DFT results

Q: What does DFT (r2SCAN) give for the monoclinic Ba₂GeNAs(010) surface (P2₁/m) (6.3 Å film)?
A: The electron affinity is 2.47 eV.

Q: What does DFT (PBEsol) give for a neutral Au-on-Sc antisite (next to 6 Au, 2 Pt and 6 Sc) in Sc4PtAu3 (Pmmm) (32-atom cell, from the pure elements)?
A: The defect formation energy is 0.17 eV.

Q: What does hybrid DFT (HSE06) give for Ca substituting for Y in β-Y2Si2O7 (C2/m) (1 in 6)?
A: The computed widest gap near the Fermi level is 5.787 eV, the computed gap between filled and empty levels is 0.438 eV, the net spin moment of the cell is 1 μB and the largest spin moment on one atom is 0.297 μB.

Task: estimate the hybrid DFT (HSE06) result for the hexagonal FrPbCO₃F(112̄0) surface (P6̄m2) (8.1 Å film).
Answer: electron affinity 1.59 eV

Q: What does DFT (r2SCAN) give for Ag substituting for Mg in Mg2GeO4 (Fd-3m) (1 in 16)?
A: The lattice constant a is 8.289 Å, the mean distance from the doped site to its 6 nearest neighbours is 2.229 Å and the change in volume per atom is 1.509 %.

Q: What does DFT (PBEsol) give for the rhombohedral BaThSb₂(112̄0) surface (R3̄m) (9.2 Å film)?
A: The surface energy is 0.85 J/m2.

Task: estimate the HSE12s result for monoclinic Sc₁₃WSi₁₄ (C2).
Answer: density of states within about 0.4 eV of the Fermi level 0.404 states/eV per atom

Task: estimate the r²SCAN+rVV10 result for the monoclinic BaPt₂AsSb(010) surface (P2₁/m) (9.3 Å film) (remark: doubtful: it includes the strain energy of another functional's geometry).
Answer: surface energy 0.89 J/m2

Q: What does DFT (r2SCAN) give for the (110) surface of LaPt2SnP (P4/nmm) (8.9 Å film)?
A: The density of states within about 0.2 eV of the Fermi level is 0.591 states/eV per atom.

Task: estimate the vdW-DF3-opt2 result for BaPt2As2 (I4/mmm).
Answer: density of states within about 0.4 eV of the Fermi level 0.454 states/eV per atom

Q: What does optPBE-vdW give for monoclinic Pd₅Au₆ (C2/m)?
A: The density of states within about 0.4 eV of the Fermi level is 0.795 states/eV per atom.

Q: What does hybrid DFT (HSE06) give for monoclinic BaN₆ (barium azide) (P2₁/m)?
A: The volume is 16.5 Å³/atom.

Task: estimate the r²SCAN+D3(BJ) result for a 2D sheet of 2H-MoSSe (1 layer).
Answer: mean electron mass 0.48 m_e

Task: estimate the vdW-DF3-opt1 result for orthorhombic Cd₃MgS₃Se (Pmm2).
Answer: computed band gap 1.06 eV

Q: What does hybrid DFT (HSE06) give for the tetragonal FeCo₂Al₃(101) surface (P4/mmm) (10.7 Å film)?
A: The net moment is 0.63 μB/atom.

Q: What does DFT (r2SCAN) give for triclinic Mo₂RuSe₄ (P1̄)?
A: The lattice constant a is 6.706 Å, the lattice constant b is 6.711 Å and the lattice constant c is 6.815 Å.

Task: estimate the hybrid DFT (HSE06) result for a Ga-on-In substitution (Ga_{In}) (next to 3 P and 1 Sb) in trigonal In₄P₂AsSb (P3m1) (1 in 16) (remark: doubtful: the run may have ended in a false, metastable or unconverged electronic or spin state).
Answer: computed gap between filled and empty levels 0.099 eV

Q: What does PET-OMat-S (machine-learned potential) give for the orthorhombic YNiGa₂(001) surface (Cmcm) (6.6 Å film)?
A: The surface energy is 1.32 J/m2.

Q: What does PET-OMat-S (machine-learned potential) give for orthorhombic Al₃In₂P₃Sb₂ (Imm2)?
A: The volume is 26.4 Å³/atom.

Task: estimate the MACE-MPA-0 (machine-learned potential) result for tetragonal Sc₅MnCu₄ (P4/mmm) (remark: without LO-TO splitting).
Answer: top optical phonon 177 cm-1

Task: estimate the GW (G0W0 from r²SCAN) result for a sheet of TeSe2 (C2) (1 layer).
Answer: computed smallest direct gap 3.595 eV

Q: What does rVV10 give for a Be-on-Pt substitution (Be_{Pt}) in rhombohedral PtTe (R3̄m) (1 in 14)?
A: The substitution energy is 1.30 eV.

Q: What does PET-MAD-S 1.6 (machine-learned potential) give for the (100) surface of ZrZn2Sb (I-4m2) (4.0 Å film)?
A: The surface energy is 1.18 J/m2.

Q: What does hybrid DFT (HSE06) give for the trigonal Cs₃Rb₃Bi₂(112̄0) surface (P3m1) (16.1 Å film) (remark: doubtful)?
A: The electron affinity is 2.07 eV.

Task: estimate the DFT (PBEsol) result for AgAlSTe (Cc).
Answer: bulk modulus 60 GPa

Q: What does DFT (r2SCAN) give for a Mg-on-Si substitution (Mg_{Si}) in epsilon-FeSi-type nickel monosilicide (1 in 16)?
A: The density of states within about 0.4 eV of the Fermi level is 0.295 states/eV per atom.

Task: estimate the r²SCAN+D3(BJ) result for the (11-20) surface of Hf3O (P6322) (11.0 Å film).
Answer: work function 3.45 eV

Task: estimate the DFT (PBEsol) result for triclinic TaNbP₄ (P1).
Answer: volume 15.6 Å³/atom

Q: What does DFT (r2SCAN) give for a Pt-on-Cd substitution (Pt_{Cd}) in zinc-blende cadmium telluride (F4̄3m) (1 in 16) (remark: doubtful)?
A: The net spin moment of the cell is 0.248 μB and the largest spin moment on one atom is 0.088 μB.

Task: estimate the v2-sregTM result for a neutral vacant Te site (Va_{Te}) (next to 1 Hf and 2 Ti) in a sheet of Hf₂TiSe₂Te₄ (27-atom cell).
Answer: density of states within about 0.4 eV of the Fermi level 0.403 states/eV per atom

Task: estimate the DFT (PBEsol) result for cubic Co₆BSnPb (F4̄3m).
Answer: volume 11.8 Å³/atom

Q: What does BEEF-vdW give for orthorhombic NiAl₃ (nickel trialuminide) (Pnma)?
A: The density of states within about 0.4 eV of the Fermi level is 0.286 states/eV per atom.